Task: estimate the DFT-r2SCAN result for a neutral Bi vacancy in Ca4Bi2Sb in I-42d (28-atom cell, from the pure elements).
Answer: E_form 0.57 eV

Q: What does DFT-r2SCAN give for SnAg₂RaS₄(010) surface in No. 23 (7.2 Å thick)?
A: The calculated band gap Eg is 2.06 eV.

Q: What does DFT-HSE06 give for Pd₃RuSi₃Ge in No. 6?
A: The near-Fermi-level density of states (DOS, window half-width ≈ 0.4 eV) is 0.191 states/eV per atom.

Q: What does DFT-HSE06 give for the (10-10) surface of Mg6Y2Zr in P6/mmm (7.7 Å film)?
A: The calculated band gap Eg is 0.00 eV.

Q: What does DFT-PBEsol give for the (0001) surface of Ta3Te4 in P63/m (7.1 Å film)?
A: The near-Fermi-level density of states (DOS, window half-width ≈ 0.2 eV) is 0.570 states/eV per atom.

Task: estimate the DFT-HSE06 result for Ba-site Rb in Bi₃TiBa in No. 194 (substitution level 1/6) (remark: doubtful: it includes the strain energy of another functional's geometry).
Answer: substitution energy E_sub 1.66 eV

Q: What does rev-vdW-DF2 give for Sc₂S₂Se(100) surface in No. 71 (7.4 Å thick)?
A: The ionization potential (IP) is 5.35 eV.

Q: What does MACE-MPA-0 (machine-learned potential) give for Y5ScNi2Zn4 in C2/m?
A: The ΔHf is -0.36 eV/atom.